Computed values

O8 Si3 Sn1 in No. 81 was studied in PBE (remark: doubtful), where its orientationally averaged effective hole mass (harmonic average) equals 4.966 m_e.

Within PBE, SiO2 in Fddd (-0.5% uniaxial strain along [100]) is found to have an orientationally averaged effective hole mass (harmonic average) of 2.401 m_e, a strain energy of 0.111 meV per atom and a σ (uniaxial, tension positive) of -0.506 GPa.

Ge1 In2 O7 Si1 in No. 8 was studied in r2SCAN (remark: doubtful), where its orientationally averaged effective hole mass (harmonic average) equals 1.863 m_e.

A two-dimensional (2D) nanosheet of Ag1 Bi1 P2 Se6 (+3% biaxial strain in its plane) was studied in revPBE+D3(BJ), where its orientationally averaged effective hole mass (harmonic average) equals 0.723 m_e.